{"formula": "restructured pre-fluorinated m-HfO₂(1̄11) carrying F, after O-to-F exchange of 0.8 O nm⁻² at 2 F per O removed", "case": "removal of one surface atom as HfF4(g), 1.31 nm² slab cell", "xc": "HSE06//r²SCAN+rVV10", "remark": "not checked against measurements; a rebuilt layer, which a real surface needn't reach; an upper bound", "energy required for removal at the least strongly held site found, any ligands being taken from the surface [eV]": 2.03}
{"formula": "hexagonal La2O3", "sg": "P-3m1", "case": "vacancy of O, on the O site with 4 La neighbours at a mean 2.39 Å, net spin 0 μB at charge +2 and 1 μB at charge +1, in a metastable form at charge +1", "xc": "HISS", "remark": "such values missed their lab check", "vertical emission energy for radiative electron capture at charge state +2 [eV]": 0.38, "vertical photoionization energy for electron emission from charge state +1 [eV]": 2.72}